Relaxed structures from a DFT study of the aqueous cleavage of the Sc-O bond of ScF2(H2O)-OSc(OH)2(H2O) (a cluster model of Sc2O3) by H2O2 (keeping its O-O bond); 3 further explicit waters

They can include metastable forms and fragments. Learned potentials proposed many of the starting structures.

The reactants' complex (2 F, 14 H, 10 O and 2 Sc atoms, singlet), relaxed in B3LYP-D4 in a continuum of water:
28
pbc="F F F"
O -1.189 -1.421 -0.652
Sc 0.68 -1.651 0.091
O 1.134 -3.573 0.017
O 2.065 -1.094 -1.267
O 0.61 0.409 0.781
Sc 0.394 2.157 -0.479
O -1.676 2.52 0.237
F 1.159 3.262 0.917
F 0.311 3.548 -1.84
O -2.524 0.087 1.057
O -1.617 0.091 2.182
O -0.785 0.859 -1.868
O 2.222 1.427 -1.397
O 0.152 -2.051 2.239
H -1.669 -2.134 -1.098
H -0.754 0.375 1.747
H 2.721 -1.683 -1.663
H -0.388 0.716 -2.74
H -2.149 1.679 0.473
H -1.775 3.107 1.003
H -2.098 -0.565 0.408
H 2.446 1.739 -2.287
H 1.294 0.595 1.443
H -0.635 -1.515 2.483
H -1.011 -0.053 -1.507
H 2.249 0.393 -1.414
H -0.049 -2.969 2.479
H 0.884 -4.255 0.654

The products' complex (2 F, 14 H, 10 O and 2 Sc atoms, singlet), relaxed in B3LYP-D4 in a continuum of water:
28
pbc="F F F"
O -0.345 -2.353 0.313
Sc 1.366 -1.152 0.916
O 2.831 -1.417 2.19
O 2.368 -2.776 -0.279
O 0.045 -0.095 2.024
Sc -2.517 0.67 -1.007
O -0.494 0.323 -1.844
F -4.217 1.566 -0.702
F -3.088 -0.185 -2.663
O -2.272 0.218 1.119
O -2.533 -0.945 0.254
O -1.6 2.653 -0.764
O 0.856 2.761 0.198
O 1.724 0.306 -0.426
H -0.5 -3.261 0.614
H -1.235 -1.869 0.3
H 2.018 -3.047 -1.143
H 3.335 -2.786 -0.363
H 0.375 0.343 -1.335
H -0.443 -0.445 -2.432
H -1.293 0.092 1.486
H 1.411 3.416 -0.251
H 0.333 0.725 2.451
H -0.66 2.726 -0.412
H -2.128 3.303 -0.274
H 1.258 1.875 -0.025
H 2.52 0.294 -0.977
H 2.885 -0.941 3.03

An intermediate (2 F, 14 H, 10 O and 2 Sc atoms, singlet), relaxed in B3LYP-D4 in a continuum of water:
28
pbc="F F F"
O -2.315 -1.25 0.047
Sc -1.086 -0.202 1.55
O -2.387 -0.597 2.938
O 0.515 -1.404 1.459
O -0.749 1.104 -0.009
Sc 1.2 1.479 -0.847
O 0.005 1.328 -2.773
F 2.866 1.391 -1.87
F 1.017 3.412 -0.824
O 1.966 1.459 1.098
O 2.705 0.274 1.5
O 1.281 -0.831 -0.982
O -1.052 -1.185 -2.338
O -0.037 1.348 2.696
H -2.717 -2.107 0.253
H -3.315 -0.403 3.119
H 0.486 1.425 -3.61
H 0.59 -2.28 1.865
H 0.234 1.139 3.603
H -0.486 0.474 -2.835
H -0.149 -1.284 -1.952
H -1.149 -1.892 -2.995
H -1.478 1.23 -0.634
H 2.139 -1.199 -1.243
H 1.055 -1.226 -0.085
H -1.939 -1.311 -0.872
H 0.814 1.512 2.154
H 1.986 -0.405 1.589

An intermediate (2 F, 14 H, 10 O and 2 Sc atoms, singlet), relaxed in B3LYP-D4 in a continuum of water:
28
pbc="F F F"
O 0.092 1.577 1.918
Sc 1.443 0.369 0.732
O 0.307 1.428 -0.866
O 2.684 -0.156 2.134
O 0.046 -1.148 0.806
Sc -2.019 -1.068 0.339
O 2.351 -0.751 -0.916
F -1.68 -1.909 -1.446
F -2.541 -2.358 1.727
O -2.198 0.81 1.176
O -2.127 0.903 -0.309
O -4.244 -1.191 -0.173
O 0.577 -1.474 -2.735
O 2.84 2.057 0.275
H 2.527 2.846 -0.194
H -0.698 1.267 -0.691
H 3.154 -0.417 -1.344
H 3.485 0.231 2.509
H 0.176 1.502 2.881
H 1.713 -1.015 -1.648
H -0.889 1.307 1.675
H 0.398 -0.778 -3.386
H 0.416 -2.043 0.758
H -4.616 -0.454 -0.683
H -4.868 -1.349 0.553
H -0.287 -1.627 -2.271
H 3.481 2.363 0.936
H 0.479 1.08 -1.755

An intermediate (2 F, 14 H, 10 O and 2 Sc atoms, singlet), relaxed in B3LYP-D4 in a continuum of water:
28
pbc="F F F"
O -1.204 0.114 -2.182
Sc -1.41 -0.871 -0.405
O -1.724 -2.89 -1.356
O -3.346 -0.834 -0.068
O -0.8 0.819 0.664
Sc 0.885 2.029 0.384
O -1.018 -2.051 1.489
F 1.89 1.152 1.838
F 0 3.679 0.941
O 1.66 1.048 -1.273
O 0.553 1.883 -1.774
O 0.766 -1.404 -0.766
O 1.576 -1.484 1.912
O 2.622 3.451 0.059
H -1.997 0.472 -2.605
H -1.065 -3.206 -1.995
H -1.626 -1.882 2.224
H -3.84 -0.149 0.402
H 3.284 3.244 -0.619
H -0.102 -1.892 1.835
H 2.221 -1.931 2.48
H 1.754 -0.514 1.983
H -1.149 0.85 1.568
H 1.168 -0.533 -1.055
H 1.229 -1.614 0.073
H -2.591 -3.08 -1.75
H 2.459 4.405 -0.004
H -0.198 1.188 -2.001

An intermediate (2 F, 14 H, 10 O and 2 Sc atoms, singlet), relaxed in B3LYP-D4 in a continuum of water:
28
pbc="F F F"
O -1.65 0.073 -1.941
Sc -1.15 -1.199 -0.439
O -0.854 -2.911 -1.869
O -2.859 -1.991 0.153
O -0.995 0.435 0.851
Sc 0.133 2.185 0.672
O -0.125 -2.463 1.134
F 1.548 1.519 1.88
F -1.176 3.324 1.563
O 0.933 1.795 -1.198
O -0.448 2.247 -1.447
O 1.014 -0.861 -1.048
O 2.14 -1.045 1.495
O 1.237 4.151 0.436
H -1.594 -0.199 -2.868
H 0.047 -3.111 -2.171
H -0.649 -2.667 1.924
H -3.712 -1.793 -0.257
H -1.27 -3.766 -1.676
H 0.713 -2.04 1.451
H 1.991 -0.095 1.729
H 2.989 -1.3 1.884
H -1.362 0.28 1.734
H 1.043 0.125 -1.214
H 1.623 -0.998 -0.29
H 1.261 4.784 1.171
H 2.13 4.147 0.056
H -0.957 1.374 -1.715

An intermediate (2 F, 14 H, 10 O and 2 Sc atoms, singlet), relaxed in B3LYP-D4 in a continuum of water:
28
pbc="F F F"
O 2.084 -1.34 1.729
Sc 0.492 0.213 1.991
O -1.189 1.423 1.959
O 0.681 0.017 3.939
O -0.415 -0.965 0.506
Sc -0.972 -0.264 -1.367
O -1.515 0.774 -3.273
F 0.264 -1.502 -2.25
F -2.69 -1.19 -1.528
O -3.582 0.799 -0.006
O -2.224 1.239 -0.244
O 0.451 1.387 -1.283
O 2.558 -1.851 -0.857
O 1.598 1.582 1.004
H 2.308 -1.561 0.781
H -1.842 1.394 2.673
H 2.889 -2.743 -1.043
H 1.207 -0.639 4.415
H -2.117 0.345 -3.903
H -0.832 1.211 -3.806
H -3.585 -0.063 -0.483
H 2.924 -1.234 2.2
H -0.113 -1.886 0.483
H 0.965 1.523 -0.403
H 0.165 2.264 -1.582
H 1.73 -1.766 -1.385
H 2.559 1.483 0.947
H -1.799 1.348 0.784

An intermediate (2 F, 14 H, 10 O and 2 Sc atoms, singlet), relaxed in B3LYP-D4 in a continuum of water:
28
pbc="F F F"
O 0.45 -0.031 1.863
Sc 1.647 0.58 0.09
O 0.298 2.006 -0.422
O 3.086 -0.979 0.93
O 0.627 -0.936 -0.918
Sc -1.404 -1.404 -1.068
O -1.734 -1.024 0.977
F -1.478 -1.249 -3.024
F -1.266 -3.335 -0.94
O -2.7 1.205 0.124
O -1.859 0.88 -1.006
O -3.68 -1.511 -1.145
O 2.575 1.913 1.671
O 3.115 0.993 -1.16
H 0.258 0.623 2.552
H -0.97 1.403 -0.801
H 3.718 -1.387 0.317
H 2.708 -1.711 1.444
H -0.447 -0.448 1.593
H -2.194 -1.661 1.541
H -2.49 0.414 0.711
H 1.996 2.321 2.335
H 1.187 -1.447 -1.521
H -4.09 -1.521 -2.025
H -4.114 -0.784 -0.667
H 3.147 2.628 1.348
H 3.08 1.696 -1.823
H 0.531 2.763 -0.977

The products' complex (2 F, 14 H, 10 O and 2 Sc atoms, singlet), relaxed in B3LYP-D4 in a continuum of water:
28
pbc="F F F"
O -3.554 -0.784 0.931
Sc -1.679 -0.174 0.929
O -1.288 -1.457 2.794
O -0.803 -1.634 -0.205
O -1.645 1.206 -0.564
Sc 2.112 0.427 -2.124
O -2.287 1.375 2.5
F 3.31 1.908 -2.488
F 1.262 -0.245 -3.74
O 2.114 -0.175 -0.156
O 1.583 -1.326 -0.905
O 0.516 1.809 -1.696
O 3.934 -0.825 -2.58
O 0.309 0.649 1.532
H -4.284 -0.476 1.484
H -1.866 -2.229 2.907
H -1.787 2.206 2.525
H -0.876 -2.547 0.107
H 0.63 0.496 2.433
H -3.222 1.631 2.517
H -2.376 1.23 -1.197
H -0.386 -1.786 2.933
H 4.81 -0.474 -2.351
H -0.392 1.556 -1.241
H 0.32 2.491 -2.356
H 3.935 -1.752 -2.292
H 1.038 0.33 0.907
H 0.574 -1.429 -0.604

The reactants' complex (2 F, 14 H, 10 O and 2 Sc atoms, singlet), relaxed in B3LYP-D4 in a continuum of water:
28
pbc="F F F"
O 1.677 -2.063 -0.22
Sc 0.528 -1.048 -1.554
O 1.371 0.796 -1.346
O -0.302 0.82 3.746
O -1.011 -0.949 -0.129
Sc -0.808 -0.073 1.752
O 1.044 1.053 1.237
F -2.197 -1.016 2.696
F -1.831 1.505 1.136
O -1.603 2.16 -1.398
O -0.326 2.828 -1.438
O 0.695 -1.654 2.107
O -1.14 -0.119 -2.798
O 0.952 -2.13 -3.148
H 2.06 -2.933 -0.4
H 0.334 2.063 -1.452
H 0.192 1.655 3.8
H -0.977 0.86 4.443
H 1.846 0.793 1.715
H 1.276 1.014 0.255
H -1.716 1.932 -0.433
H -1.413 0.734 -2.372
H -1.892 -0.803 -0.506
H 0.354 -2.481 2.481
H 1.142 -1.901 1.211
H -0.931 0.091 -3.721
H 0.431 -2.147 -3.963
H 2.244 1.016 -1.701
